Al8Cu3Pt in C222, biaxial ε∥ = -3%, (100) plane; PBEsol; volume per atom: 14.4 A^3/atom
GeNi3Si2 in Pmm2, biaxial ε∥ = -1%, (001) plane; PBE; N(E) within ~0.4 eV of EF: 0.304 states/eV per atom; strain energy per atom: 2.322 meV per atom; average of the two in-plane principal stresses (tension taken as positive): -2.951 GPa
ordered In0.25Ga0.75Se in P3m1, ε = +2.4% along [11-20], all other strain components zero; HSE06+D3(BJ); calculated bandgap: 1.15 eV
LaYO3 in P3m1; r2SCAN; formation energy: -3.73 eV atom⁻¹
Au2Br3Cs in Cmcm; PBE+D3 (remark: doubtful: it includes the strain energy of another functional's geometry); formation energy: -0.69 eV atom⁻¹
AsCd2I in R3m, in the Cd2AsBr lattice; optB88-vdW (remark: doubtful: so small a gap may close between the k-points); calculated bandgap: 0.09 eV
LiO3Ta in R3c, pressure: 12 GPa; PBE0@PBE; calculated bandgap: 6.66 eV; vs observed: LiO3Ta (R3c) at ambient pressure: band gap 4.8 eV
Ba2O6RuTi in P4/mmm; PBE; lattice constant a: 4.019 Å; lattice parameter c: 8.118 Å; volumetric mass density: 6.581 g/cm3; mean distance to the closest neighbouring atom: 2.172 Å; minimum distance from Ti to its nearest neighbors: 1.996 Å; longest Ti bond length in the first coordination shell: 2.009 Å
Al4CdCo in Pmma; PBEsol; N(E) within ~0.4 eV of EF: 0.350 states/eV per atom
Ga4Se3S, sheet, -1% biaxial strain in its plane; PBEsol (remark: doubtful); harmonic mean of the directional hole effective masses: 2.751 m₀
ordered In0.25Sc0.5Al0.25N in P-4m2, biaxial ε∥ = -0.75%, (001) plane; r2SCAN0; calculated Eg (direct): 3.924 eV
Nb3VO8 in C222; PBE; magnetization M: 0.06 μB/atom